First-principles data

Compound; Space group; Theory; Result
In5Te6; C2/m; Eliashberg theory (on r²SCAN's linear response, with PBEsol's spin-orbit correction); "electron–phonon coupling constant times mean square phonon energy (r2SCAN, including any spin–orbit correction) 47 meV²; logarithmic average phonon frequency ω_log in r2SCAN, including any spin-orbit correction 8.8 meV"
HfTi2N2; Immm, #71; Eliashberg theory (on r²SCAN's linear response, with PBEsol's spin-orbit correction); "electron–phonon coupling constant times mean square phonon energy (r2SCAN, including any spin–orbit correction) 708 meV²; logarithmic average phonon frequency ω_log in r2SCAN, including any spin-orbit correction 32.3 meV"
Ba2Ag3InSn4; P-4m2, #115; Eliashberg theory (on r²SCAN's linear response, with PBEsol's spin-orbit correction); "electron–phonon coupling constant times mean square phonon energy (r2SCAN, including any spin–orbit correction) 54 meV²; logarithmic average phonon frequency ω_log in r2SCAN, including any spin-orbit correction 6.0 meV"
Ti2AlC MAX phase; -; DFT-r2SCAN; "electron–phonon coupling constant times mean square phonon energy (r2SCAN, including any spin–orbit correction) 293 meV²; logarithmic average phonon frequency ω_log in r2SCAN, including any spin-orbit correction 35.2 meV"
TiTe3; P21/m, #11; Eliashberg theory (on r²SCAN's linear response, with PBEsol's spin-orbit correction); "electron–phonon coupling constant times mean square phonon energy (r2SCAN, including any spin–orbit correction) 114 meV²; logarithmic average phonon frequency ω_log in r2SCAN, including any spin-orbit correction 8.9 meV"
Sc2Hf3N4; P-3m1, #164; Eliashberg theory (on r²SCAN's linear response, with PBEsol's spin-orbit correction); "electron–phonon coupling constant times mean square phonon energy (r2SCAN, including any spin–orbit correction) 565 meV²; logarithmic average phonon frequency ω_log in r2SCAN, including any spin-orbit correction 23.8 meV"
Ti2GeSi3; C2221, #20; DFT-r2SCAN; "electron–phonon coupling constant times mean square phonon energy (r2SCAN, including any spin–orbit correction) 319 meV²; ωln 27.5 meV"
Y3Co2B2N3; I4/mmm, #139; DFT-r2SCAN; "electron–phonon coupling constant times mean square phonon energy (r2SCAN, including any spin–orbit correction) 215 meV²; ωln 34.1 meV"
hcp Hf; -; Eliashberg theory (on r²SCAN's linear response, with PBEsol's spin-orbit correction); "electron–phonon coupling constant times mean square phonon energy (r2SCAN, including any spin–orbit correction) 59 meV²; logarithmic average phonon frequency ω_log in r2SCAN, including any spin-orbit correction 11.1 meV"
Ti3Al2O; P4132, #213; DFT-r2SCAN; "electron–phonon coupling constant times mean square phonon energy (r2SCAN, including any spin–orbit correction) 376 meV²; logarithmic average phonon frequency ω_log in r2SCAN, including any spin-orbit correction 30.7 meV"
β-Nb2C; P-31m, #162; DFT-r2SCAN; "electron–phonon coupling constant times mean square phonon energy (r2SCAN, including any spin–orbit correction) 362 meV²; logarithmic average phonon frequency ω_log in r2SCAN, including any spin-orbit correction 23.8 meV"
SrMg2Ag4; I4/mmm, #139; DFT-r2SCAN; "electron–phonon coupling constant times mean square phonon energy (r2SCAN, including any spin–orbit correction) 65 meV²; logarithmic average phonon frequency ω_log in r2SCAN, including any spin-orbit correction 11.0 meV"
Hf4TaN4; I4/m, #87; Eliashberg theory (on r²SCAN's linear response, with PBEsol's spin-orbit correction); "electron–phonon coupling constant times mean square phonon energy (r2SCAN, including any spin–orbit correction) 754 meV²; logarithmic average phonon frequency ω_log in r2SCAN, including any spin-orbit correction 25.4 meV"
Y3MgO; Pm-3m, #221; DFT-r2SCAN; "electron–phonon coupling constant times mean square phonon energy (r2SCAN, including any spin–orbit correction) 125 meV²; ωln 19.3 meV"
AlB2-type VB2; P6/mmm, #191; DFT-r2SCAN; "electron–phonon coupling constant times mean square phonon energy (r2SCAN, including any spin–orbit correction) 903 meV²; logarithmic average phonon frequency ω_log in r2SCAN, including any spin-orbit correction 43.9 meV"
HfZrSb; Pnma; Eliashberg theory (on r²SCAN's linear response, with PBEsol's spin-orbit correction); "electron–phonon coupling constant times mean square phonon energy (r2SCAN, including any spin–orbit correction) 105 meV²; logarithmic average phonon frequency ω_log in r2SCAN, including any spin-orbit correction 12.6 meV"
ScGe; Cmcm, #63; DFT-r2SCAN; "electron–phonon coupling constant times mean square phonon energy (r2SCAN, including any spin–orbit correction) 142 meV²; logarithmic average phonon frequency ω_log in r2SCAN, including any spin-orbit correction 19.9 meV"